Calculated properties

Q: What does DFT-LDA give for 2H-tin disulfide [P-3m1] ((10-10) plane strained biaxially by -0.8%)?
A: The lowest zone-centre optic mode frequency (negative when imaginary) is 201.2 cm⁻¹.